Computed values

* Cu at the Σ9 (114)[1-10] symmetric tilt boundary in face-centred cubic Ir, taking the place of iridium atoms, 0.8 solute atoms per square nanometre: PBEsol + Landauer transport (remark: the same calculation in r2SCAN missed its lab check on pure metals' clean boundaries; a lower structure may exist; may not be converged) specific resistance added to the clean boundary's 0.012 fΩ m², specific resistance 0.555 fΩ m², mean electron reflection probability 53.4 %, Landauer conductance per area 0.9611 ×10¹⁵ S/m²
* interstitial carbon at the asymmetric Σ27 grain boundary (1 -4 1)/(-11 -4 5) in body-centred cubic tungsten (35.4° misorientation), MLIP stability rank 55/77 (rank 1 most stable), solute coverage 0.78 atoms/nm²: LAK + Landauer transport (remark: the same calculation in r2SCAN missed its lab check on pure metals' clean boundaries; may depend on the cell's size) specific resistance added to the clean boundary's 0.031 fΩ m², specific resistance 1.69 fΩ m², mean electron reflection probability (incident from the (1 -4 1) grain) 56.7 %, mean electron reflection probability (incident from the (-11 -4 5) grain) 55.0 %, Landauer conductance per area 0.3310 ×10¹⁵ S/m²
* Ru on the Ni site at the (101) twin boundary in MnP-type NiSi, solute coverage 0.99 atoms/nm²: LAK + Landauer transport (remark: the same calculation in r2SCAN missed its lab check on pure metals' clean boundaries; a lower structure may exist; the solute hardly binds there; the solute's site lies off the boundary plane; may not be converged) specific resistance added to the clean boundary's 0.42 fΩ m², specific resistance 2.17 fΩ m², mean electron reflection probability 57.3 %, Landauer conductance per area 0.2641 ×10¹⁵ S/m²
* Zn at the (11-21)[1-100] symmetric tilt grain boundary in hcp Ru, taking the place of ruthenium atoms, 1.19 solute atoms per square nanometre: LAK + Landauer transport (remark: the same calculation in r2SCAN missed its lab check on pure metals' clean boundaries; may not be converged) specific resistance added to the clean boundary's 0.089 fΩ m², specific resistance 0.487 fΩ m², mean electron reflection probability 43.3 %, Landauer conductance per area 0.8894 ×10¹⁵ S/m²
* Ti substituting for Al at the Σ3 (111)[1-10] symmetric tilt grain boundary in CsCl-type RuAl, 3.24 solute atoms per nm²: LAK + Landauer transport (remark: the same calculation in r2SCAN missed its lab check on pure metals' clean boundaries; the solute hardly binds there; the solute's site lies off the boundary plane; may not be converged) specific resistance added to the clean boundary's -0.020 fΩ m², specific resistance 1.51 fΩ m², mean electron reflection probability 67.7 %, Landauer conductance per area 0.4493 ×10¹⁵ S/m²
* Σ9(221)[1-10] STGB in CsCl-type NiAl with Ta substituted for Al, solute coverage 1.35 atoms/nm²: r2SCAN + Landauer transport (remark: this method missed its lab check on pure metals' clean boundaries; a lower structure may exist; may not be converged) specific resistance added to the clean boundary's 0.050 fΩ m², specific resistance 1.16 fΩ m², mean electron reflection probability 55.2 %, Landauer conductance per area 0.4748 ×10¹⁵ S/m²
* Mo impurity in a Σ5(001) twist boundary of FCC Rh, taking the place of rhodium atoms, 2.77 solute atoms per square nanometre: r2SCAN + Landauer transport (remark: this method missed its lab check on pure metals' clean boundaries; the solute changed the boundary's structure; may not be converged) specific resistance added to the clean boundary's 0.086 fΩ m², specific resistance 0.484 fΩ m², mean electron reflection probability 53.5 %, Landauer conductance per area 1.106 ×10¹⁵ S/m²
* Cu at the Σ11 (113)[1-10] STGB of Al (fcc), taking the place of aluminum atoms, 7.56 solute atoms per square nanometre: LAK + Landauer transport (remark: the same calculation in r2SCAN missed its lab check on pure metals' clean boundaries; the solute changed the boundary's structure; may not be converged) specific resistance added to the clean boundary's 0.141 fΩ m², specific resistance 0.501 fΩ m², mean electron reflection probability 41.4 %, Landauer conductance per area 0.8253 ×10¹⁵ S/m²
* manganese-containing [1-10] symmetric tilt boundary Σ11(113) in bcc molybdenum, taking the place of molybdenum atoms, 3.04 solute atoms per square nanometre: PBEsol + Landauer transport (remark: the same calculation in r2SCAN missed its lab check on pure metals' clean boundaries; the functionals differ widely on the added resistance; what a magnetic solute adds depends strongly on the functional; the functionals differ on the solute's moment; may not be converged; its magnetic state is unsure) specific resistance added to the clean boundary's 0.052 fΩ m², specific resistance 0.869 fΩ m², mean electron reflection probability 52.2 %, Landauer conductance per area 0.6011 ×10¹⁵ S/m²
* Ti substituting for Al at the Σ5 (310)[001] symmetric tilt grain boundary in θ-CuAl2, 1.1 solute atoms per nm²: LAK + Landauer transport (remark: the same calculation in r2SCAN missed its lab check on pure metals' clean boundaries; may include another fault beside the boundary; may not be converged) specific resistance added to the clean boundary's 0.136 fΩ m², specific resistance 0.660 fΩ m², mean electron reflection probability 37.5 %, Landauer conductance per area 0.5687 ×10¹⁵ S/m²